DFT results

With r²SCAN, we obtain for a dilute alloy of Cr in Cu a sensitivity of stacking-fault energy to solute concentration of -0.005 mJ/m² per at.%, a stacking fault energy of the pure metal of 51.1 mJ/m² and a lattice volume expansion per solute atom of 3.88 Å³.

With r²SCAN, we obtain for Sb in Cu a sensitivity of stacking-fault energy to solute concentration of -8.07 mJ/m² per at.%, a stacking fault energy of the pure metal of 51.1 mJ/m² and a lattice volume expansion per solute atom of 11.6 Å³.

With r²SCAN, we obtain for a dilute alloy of Ru in Cu a sensitivity of stacking-fault energy to solute concentration of 1.54 mJ/m² per at.%, a stacking fault energy of the pure metal of 51.1 mJ/m² and a lattice volume expansion per solute atom of 3.06 Å³.

Calculations on a dilute alloy of Pd in Cu with r²SCAN yield a sensitivity of stacking-fault energy to solute concentration of 1.20 mJ/m² per at.%, a stacking fault energy of the pure metal of 51.1 mJ/m² and a lattice volume expansion per solute atom of 4.03 Å³.